Calculated properties

formula & space group & case & method & remark & result \\
\hline
Ni$_{3}$V$_{2}$O$_{8}$ & Cmce & vanadium-site Zr, 1/4 substitution & GGA-PBEsol & - & total spin magnetic moment of the cell 11 μB; largest local magnetic moment (spin contribution) 1.474 μB \\
(11$\bar{2}$0) NaAgCdSe$_{2}$ surface & P3m1 & 6.5 Å thick & GGA-PBEsol & - & EA 3.8 eV \\
Mo$_{2}$Se$_{3}$Te & P2/m & ultrathin sheet, 1L & r2SCAN+D3(BJ) & doubtful & EA 4.2 eV \\
CdZn$_{3}$Se$_{3}$Te & R3m & - & GGA-PBEsol & - & cell volume per atom 25 Å³/atom \\
(11$\bar{2}$0) Ba$_{2}$In$_{6}$Sn surface & P$\bar{3}$m1 & 13.5 Å thick & r²SCAN & - & nearest-neighbor distance averaged over all atoms 3.131 Å; film thickness (nucleus to nucleus) 13.08 Å; shortest nearest-neighbor distance 2.953 Å \\
Ba$_{4}$PdCuZn$_{2}$ & P$\bar{6}$m2 & Zn-site Ga (next to 3 Pd), 1/8 substitution & vdW-DF3-opt1 & - & density of states within about 0.4 eV of the Fermi energy 0.864 states/eV per atom \\
Ti$_{3}$Ta$_{2}$Al$_{2}$C$_{3}$ & R$\bar{3}$m & - & r²SCAN & - & density of states within about 0.4 eV of the Fermi energy 0.294 states/eV per atom \\
M-type GdTaO$_{4}$ & C2/c & - & PBE0 & - & calculated max. energy gap near E$_{F}$ 6.233 eV; calculated E$_{LUMO}$ − E$_{HOMO}$ 6.233 eV; largest local magnetic moment (spin contribution) 6.843 μB \\
BaScAu & P4/nmm & - & r²SCAN & - & a-axis lattice constant 4.882 Å; cell parameter along the c axis 7.590 Å; density ρ 6.963 g cm⁻³; nearest-neighbor distance averaged over all atoms 2.993 Å; shortest nearest-neighbor distance 2.793 Å \\
(1 0 0) Hf$_{8}$Si surface & I4/mmm & 13.9 Å thick & r²SCAN & - & specific surface energy 2.0 J/m2 \\
Mg$_{2}$Au$_{9}$ & C2/m & - & SevenNet-0 (machine-learned potential) & - & E$_{f}$ -0.3 eV atom⁻¹ \\
Li$_{4}$OBrCl & Cmcm & - & r²SCAN & doubtful & directionally averaged hole effective mass (harmonic mean) 3.277 m_e \\